## TlAsTeO6 [P312]
HSE06 results
calculated smallest direct band-gap energy E_g,dir: 3.47 eV

## TmS2 [P2_1/c]
HSE06 results
remark: 4f levels left out
calculated smallest direct band-gap energy E_g,dir: 1.99 eV

## NaDyCl4 [P2/c]
r2SCAN+rVV10 results
remark: 4f levels left out
calculated smallest direct band-gap energy E_g,dir: 5.34 eV

## Ruddlesden-Popper Sr2MnO4
r2SCAN+U results
calculated smallest direct band-gap energy E_g,dir: 1.22 eV

## K2SnCl6 [R-3]
r2SCAN+rVV10 results
calculated smallest direct band-gap energy E_g,dir: 3.11 eV

## Ba3Se4I2 [C2/c]
HSE06 results
calculated smallest direct band-gap energy E_g,dir: 2.71 eV

## Sr2NiMnO6 [P-3m1]
r2SCAN+U results
calculated smallest direct band-gap energy E_g,dir: 1.97 eV

## Ac2ZrSe5 [Pnma]
HSE06 results
calculated smallest direct band-gap energy E_g,dir: 1.71 eV

## Ba2LuTaO6 [Fm-3m]
HSE06 results
calculated smallest direct band-gap energy E_g,dir: 5.05 eV

## TlGeSbTe3 [P3m1]
r2SCAN+rVV10 results
calculated smallest direct band-gap energy E_g,dir: 0.56 eV

## Zn3AsICl2 [Pm]
HSE06 results
calculated smallest direct band-gap energy E_g,dir: 2.28 eV

## TlAl3P2S2 [P3m1]
HSE06 results
calculated smallest direct band-gap energy E_g,dir: 1.17 eV